DFT results

r2SCAN gives SrFe2Ge2 (strontium iron germanide) (C2/m) a ΔEf of -0.26 eV/atom.
r2SCAN+rVV10 gives SrIBr2 (C2/m) a shear elastic modulus of 5 GPa and a Young's modulus (Y) of 14 GPa.
HSE06 predicts that Rb2WO4 (rubidium tungsten oxide) (C2/m) has a theoretical minimum direct band gap of 6.31 eV and a theoretical band gap with SOC of 6.17 eV.
Measurements on K2Te (Fm-3m) find a density of 2.51 g/cm³ (fluorite, X-ray) and a cohesive energy of 2.52 eV per atom (heats of formation). r2SCAN predicts that K2Te (Fm-3m) has a crystal density of 2.50 g/cm³, an energy above the convex hull of competing phases of -179 meV/atom and a cohesive energy of the solid of 2.55 eV/atom.